Task: estimate the r2SCAN+U result for the (10$\bar{1}$) Cu$_{2}$Pa$_{4}$O$_{11}$ surface [C2/c, no. 15].
Answer: surface energy γ 0.89 J m⁻²

Q: What does r²SCAN give for the (20$\bar{2}$1) ScB$_{3}$ surface [P6/mmm, no. 191]?
A: The surface energy γ is 1.69 J m⁻².

Task: estimate the r2SCAN+rVV10 result for the (001) ordered K$_{0.5}$Na$_{0.5}$MgHF$_{2}$ surface [P4/mmm, no. 123].
Answer: surface energy γ 0.56 J m⁻²

Q: What does r²SCAN give for the (01$\bar{1}$1) NaGa$_{3}$N$_{3}$H surface [P3m1, no. 156] (remark: perhaps lowered by a distortion)?
A: The surface energy γ is 1.57 J m⁻².

Task: estimate the r²SCAN result for the (001) ordered CuBTe$_{0.25}$Se$_{1.75}$ surface [P1, no. 1].
Answer: surface energy γ 0.28 J m⁻²

Task: estimate the r2SCAN+U result for the (10$\bar{1}$4) NiZr(BO$_{3}$)$_{2}$ surface [R$\bar{3}$, no. 148].
Answer: surface energy γ 1.03 J m⁻²

Q: What does r²SCAN give for the (10-11) surface of Zn3Ti4N7 [R3]?
A: The surface energy γ is 1.65 J m⁻².

Task: estimate the r²SCAN result for the (112) SrRhSi$_{3}$ surface [I4mm, no. 107].
Answer: surface energy γ 1.07 J m⁻²

Q: What does r²SCAN give for the (0001) surface of RbBaSb [P63/mmc] (remark: may be polar)?
A: The surface energy γ is 0.39 J m⁻².

Task: estimate the r2SCAN+rVV10 result for the (010) ordered W$_{0.5}$Mo$_{0.5}$SeS surface [Pm, no. 6].
Answer: surface energy γ 1.65 J m⁻²

Task: estimate the r²SCAN result for the (10-10) surface of Zr5Al3C [P63/mcm].
Answer: surface energy γ 1.70 J m⁻²

Task: estimate the r²SCAN result for the (111) ZnGaSnAs$_{3}$ surface [C222$_{1}$, no. 20] (remark: may be polar).
Answer: surface energy γ 0.77 J m⁻²

Task: estimate the r²SCAN result for the (10-12) surface of Zr4BeB7 [P6/mmm].
Answer: surface energy γ 3.43 J m⁻²

Experiment gives the (100) surface of Si (Fd-3m) a surface energy of 1.36 J/m² (diamond, single crystal, (100) face).
Task: estimate the r²SCAN result for the (100) diamond cubic silicon surface.
Answer: surface energy γ 1.49 J m⁻²

Task: estimate the r2SCAN+rVV10 result for the (2$\bar{1}$$\bar{1}$3) Cs$_{8}$Ga$_{27}$Sb$_{19}$ surface [R3, no. 146] (remark: may be polar).
Answer: surface energy γ 0.67 J m⁻²

Task: estimate the r²SCAN result for the (11$\bar{1}$) Li$_{3}$Sr$_{3}$La$_{5}$O$_{12}$ surface [Pm, no. 6].
Answer: surface energy γ 0.97 J m⁻²

Q: What does r²SCAN give for the (103) KAu$_{4}$Ga$_{6}$ surface [I4/mmm, no. 139]?
A: The surface energy γ is 0.65 J m⁻².

Q: What does r2SCAN+U give for the (013) Lu$_{3}$BiMo$_{2}$O$_{12}$ surface [P2/c, no. 13]?
A: The surface energy γ is 0.72 J m⁻².

Task: estimate the r²SCAN result for the (101) LaAlO surface [P4/nmm, no. 129].
Answer: surface energy γ 0.28 J m⁻²

Task: estimate the r2SCAN+rVV10 result for the (101) ordered K$_{2}$Te$_{1.5}$S$_{1.5}$ surface [P1, no. 1].
Answer: surface energy γ 0.31 J m⁻²

Q: What does r2SCAN+rVV10 give for the (112) chalcopyrite copper aluminum ditelluride surface (remark: may be polar)?
A: The surface energy γ is 0.62 J m⁻².

Q: What does r²SCAN give for the (131) LaMnB$_{4}$ surface [Cmmm, no. 65]?
A: The surface energy γ is 1.71 J m⁻².

Q: What does r²SCAN give for the (102) Mn$_{2}$NiBe surface [P4/nmm, no. 129]?
A: The surface energy γ is 2.09 J m⁻².

Q: What does r²SCAN give for the (10$\bar{1}$4) RbScS$_{2}$ surface [R$\bar{3}$m, no. 166]?
A: The surface energy γ is 0.33 J m⁻².

Task: estimate the r²SCAN result for the (0001) surface of CdPt3O7 [R-3].
Answer: surface energy γ 0.26 J m⁻²

Q: What does GGA-PBEsol give for the (11-22) surface of Cr3CoBe3B2 [P-62m]?
A: The surface energy γ is 3.35 J m⁻².

Q: What does r²SCAN give for the (10$\bar{1}$0) CaGa$_{2}$N$_{2}$ surface [P6$_{3}$/mmc, no. 194]?
A: The surface energy γ is 1.16 J m⁻².

Q: What does r²SCAN give for the (10-12) surface of Al2TeO6 [P-31m]?
A: The surface energy γ is 1.83 J m⁻².

Task: estimate the r²SCAN result for the (201) L10 manganese aluminum surface.
Answer: surface energy γ 1.79 J m⁻²

Q: What does r²SCAN give for the (100) surface of TiGeF6 [Cc]?
A: The surface energy γ is 0.20 J m⁻².

Task: estimate the r²SCAN result for the (130) Al$_{5}$RhTe$_{3}$O$_{18}$ surface [Cmm2, no. 35].
Answer: surface energy γ 1.70 J m⁻²

Q: What does r²SCAN give for the (312) CuAl2-type iron distannide surface?
A: The surface energy γ is 0.86 J m⁻².